{"compound": "YBiO4", "space_group": "P2/c", "system": "(001) surface, 8.2 Å film", "method": "HISS", "E_vac − E_VBM [eV]": 9.04}
{"compound": "HfO2", "space_group": "Pca21", "system": "W substituting for Hf, 1 in 8", "method": "DD-r2SCANH", "remark": "doubtful", "theoretical maximum bandgap in the neighbourhood of the Fermi energy [eV]": 3.654, "lab value": "HfO2 (phase not stated): band gap = 5.6 eV (approximate, gate dielectric)"}
{"compound": "IrRh2CoAl4", "space_group": "R-3m", "method": "GGA-PBEsol", "mean density of states in a window of roughly ±0.2 eV centred on EF [states/eV per atom]": 0.394}
{"compound": "LaIrPdAs2", "space_group": "P4/nmm", "system": "strontium substituting for lanthanum, 1 in 8", "method": "r²SCAN", "length of lattice vector a [angstrom]": 4.429, "cell parameter along the c axis [angstrom]": 9.823, "mean dopant-site bond length (CN = 18) [angstrom]": 3.385, "volume change per atom [%]": 0.127}
{"compound": "Cs2NaVI6", "space_group": "P-3m1", "method": "WC", "mean density of states in a window of roughly ±0.4 eV centred on EF [states/eV per atom]": 0.433, "spin polarization P close to the Fermi level [%]": 93.71, "max. atomic spin moment ms [Bohr magnetons]": 2.076}
{"compound": "Zn2Se3O", "space_group": "Pn-3m", "method": "revTPSS", "remark": "doubtful: it includes the strain energy of another functional's geometry", "excess enthalpy over a mechanical mixture of Fm-3m ZnO2 and Fm-3m ZnSe2 [meV/atom]": 108.6}
{"compound": "FrCsTeCl6", "space_group": "F-43m", "method": "PET-MAD-S 1.6 (machine-learned potential)", "volume per atom [Å^3/atom]": 31.8}
{"compound": "WRh5(010) slab", "space_group": "Amm2", "system": "4.1 Å film", "method": "HSE", "mean density of states in a window of roughly ±0.2 eV centred on EF [states/eV per atom]": 0.747}
{"compound": "BaZn6Si2", "space_group": "P4/mmm", "system": "cadmium substituting for zinc (12-fold site), 1 in 24", "method": "GGA-PBEsol", "substitutional energy [eV]": 0.04}
{"compound": "Mg2NiSi", "space_group": "P63/mmc", "system": "(11-20) surface, 6.1 Å film", "method": "HISS", "remark": "doubtful", "mean density of states in a window of roughly ±0.2 eV centred on EF [states/eV per atom]": 0.343}
{"compound": "ZrCoBC", "space_group": "P4/nmm", "system": "(100) surface, 8.4 Å film", "method": "vdW-DF3-opt1", "work function Φ [eV]": 4.51}
{"compound": "MnCo5(110) slab", "space_group": "P4/mmm", "system": "5.2 Å film", "method": "HSE03", "mean density of states in a window of roughly ±0.2 eV centred on EF [states/eV per atom]": 0.209, "spin polarization P close to the Fermi level [%]": -23.08, "max. atomic spin moment ms [Bohr magnetons]": 4.150}